DFT results

At the HSE06 hybrid DFT level, the B self-interstitial (B_i) in BaBPO5 (space group P3221, no. 154) shows a transition level below conduction band (0/-1) of 2.71 eV, a transition level below conduction band (-1/-2) of 2.61 eV and a transition level below conduction band (-2/-3) of 1.13 eV.

According to HSE06 hybrid DFT, Al on Ti's site next to Ga on Ti's site in rutile TiO2 (space group P42/mnm) (remark: sensitive to the host's soft mode; the host may rearrange around Al_Ti–Ga_Ti(+1)) has a binding energy (positive if they attract) (Fermi level at the host's own trapped hole's level) of 0.56 eV.